DFT results

| crystal | system | functional | remark | result |
|---|---|---|---|---|
| amorphous InGaZnO_x (In/Ga/Zn molar ratio 1/1/2) | Zn atom (neighbours O at 2.03, 2.08, 2.18 and 2.20 Å; H at 1.68 Å; nearest metal Zn at 2.94 Å; 1.68 Å from the defect) at interstitial H (charge -1; as H on metal; nearest metals Zn at 1.7 Å, In at 2.1 Å, Zn at 2.3 Å, Ga at 2.6 Å and In at 3.2 Å) | DFT-r2SCAN | not checked against measurements; a learned potential made the glass; usually not the lowest form at this charge; without the cell's charged background, about 0.2 eV higher per unit of positive charge; with the core hole its sign may differ | ΔEB(Zn 1s, initial state) with respect to the pristine-film Zn average -0.04 eV; defect-induced initial-state shift in the Zn 1s binding energy of the same atom -0.02 eV |
| S vacancy near the interface of amorphous SiO2 on one-layer MoS2 | depth 1.5 Å in the MoS2 monolayer from interface 2, 3 Mo neighbours | HSE06+D3(BJ) | one site in one model; a nearby site is lower; the defect moves or rebonds away from this site; not converged with the cell's size; a broken-symmetry spin state; this method missed its lab check | 0/-1 transition energy above the valence-band top of single-layer MoS2 1.29 eV; transition level below conduction band of monolayer MoS2 (0/-1) 0.83 eV; (0/-1) charge transition level above the a-SiO2 VBM 4.07 eV; CTL (0/-1) depth below the a-SiO2 CBM 3.40 eV |
| the gas-phase dissociative ionization e⁻ + HfCp2Me → HfCpMe⁺ + Cp + 2 e⁻ | - | r2SCAN-D4//ωB97X-D3(BJ) | not checked against measurements | reaction threshold energy from thermochemistry at 0 K 10.56 eV |
| clean Ru(0001) | surface Ru atom (bonded to 9 Ru, and to O and Al of the adsorbate; level with the adsorbate-free surface's top heavy atom) beside intact adsorbed AlMe2(OiPr), θ = 0.99 nm⁻² | PBEsol ΔSCF on r2SCAN+rVV10 geometries | its lab check passed, but had no case like this; at best metastable, as a reacted form is lower | Ru 3d5/2 binding energy (referenced to the Fermi level, calibrated to one measured line) 279.87 eV; Ru 3d5/2 BE shift from the substrate signal -0.12 eV |
| formation of Al(N(CH3)2)* and F* from Al(N(CH3)2)F* on the IrAl(110) surface terminated by aluminum and iridium | - | rev-vdW-DF2 | this method puts whole depositions too far uphill | energy of reaction with all species adsorbed separately 1.22 eV |
| 180° (010) wall between ferroelectric domains of Pca21 orthorhombic Hf0.821Ti0.179O2 | tetragonal pattern in antiphase across the wall, in-register polar layers, local Pbca (space group 61) arrangement, 168-site random-alloy model, one configuration only | r2SCAN+rVV10 | - | single-domain lattice constant a 5.216 Å; lattice constant b (of a single domain) 4.962 Å; single-domain lattice constant c 5.004 Å |
| orthorhombic (Pca2_1) Hf0.5Zr0.5O2(001) ferroelectric capacitor with Mo(110) electrodes at zero bias | 8-cation-layer monodomain film, cation-ordered, sharp interfaces, bcc Mo electrodes strained to the film lattice, 1/2 excess N per terminal cation at the top interface, P referenced to cubic fluorite and directed toward the top electrode | RPBE on r2SCAN+rVV10 geometries | not checked against measurements | out-of-plane electric field in the film (negative when opposite to the polarization) -0.3 MV/cm |
| Si-I | Ga_{Si}-In_{Si} complex, ground-state configuration in each charge state | DD-r2SCAN | - | trace of the relaxation volume tensor for q = -1, EF at the VBM 14.3 Å^3; relaxation volume in charge state -1 with the Fermi level at the conduction band minimum 17.1 Å^3; strain derivative of the defect formation energy, dE_f/dε, for biaxial tension in the (001) plane, q = -1, EF at the VBM -112 meV/%; strain derivative of the defect formation energy for uniaxial stress along [110] (tensile strain positive), charge state -1, EF at the VBM, minimum over defect orientations -80 meV/%; max. dE_f/dε over orientations (uniaxial stress ∥ [110], tensile ε > 0, q = -1, EF = E_VBM) -25 meV/% |